Computed values

[PBE] TmLa intermetallic [No. 187], under +3.38% shear between [1-100] and [11-20]: mean distance to the nearest neighbour = 3.672 Å, shortest distance from La to its first shell of neighbours = 3.672 Å, longest distance from La to its first shell of neighbours = 3.787 Å
[PBEsol] ordered Cs2Sn0.5Ge0.5Br6 [No. 166], under +1.12% shear between [1-100] and [0001]: mean distance to the nearest neighbour = 2.828 Å, shortest distance from Ge to its first shell of neighbours = 2.494 Å, longest distance from Ge to its first shell of neighbours = 2.497 Å
[PBEsol] zirconium niobium silicide (ZrNbSi2) [No. 25], with the lattice vectors of TiNbSi2: mean distance to the nearest neighbour = 2.581 Å, mean distance from the Zr site to its 12 nearest neighbours = 2.782 Å
[r2SCAN] ordered Sn0.5Si1.5GeC [No. 6], under +2.4% shear between [001] and [010]: mean distance to the nearest neighbour = 2.083 Å, shortest distance from Ge to its first shell of neighbours = 2.374 Å
[PBE] GeSi2N4 [No. 9], +1% equibiaxial strain in (010), other strain components zero: mean distance to the nearest neighbour = 1.779 Å, shortest distance from Ge to its first shell of neighbours = 1.854 Å, longest distance from Ge to its first shell of neighbours = 1.882 Å
[PBE+D3(BJ)] zirconium silicon telluride (ZrSiTe) [No. 129], -3% strain along [110], no Poisson relaxation: mean distance to the nearest neighbour = 2.712 Å, shortest distance from Si to its first shell of neighbours = 2.532 Å, longest distance from Si to its first shell of neighbours = 2.777 Å
[PBEsol] germanium disulphide (GeS2) [No. 136], with the lattice vectors of SnS2: mean distance to the nearest neighbour = 2.469 Å, mean distance from the Ge site to its 6 nearest neighbours = 2.546 Å
[PBEsol] tin titanium oxide (SnTiO4) [No. 164] (remark: doubtful): mean distance to the nearest neighbour = 1.831 Å